First-principles data

Crystal, System, Theory, Remark, ¹⁷O isotropic hyperfine coupling constant [MHz], ¹⁷O HFC tensor principal value of least magnitude [MHz], Oxygen-17 principal hyperfine parameter A of intermediate magnitude [MHz], ¹⁷O HFC tensor principal value of greatest magnitude [MHz]
a-InGaZnO4 (cooling rate 3 K/ps), "O atom (neighbours Ga at 1.83 Å (which has 3 O), Zn at 1.92 Å (4 O), In at 2.08 Å (5 O); 2.78 Å from the defect) at an O vacancy (charge +1; the missing O was bonded to 2 Ga and 1 Zn; nearest metals Ga at 1.6 Å, Zn at 1.7 Å, Ga at 2.1 Å, Zn at 3.6 Å and Zn at 3.6 Å)", HSE06 on r2SCAN geometries, not checked against measurements; a learned potential made the glass; this form is never the stable one in HSE06, -31.8, -22.8, -23.0, -49.8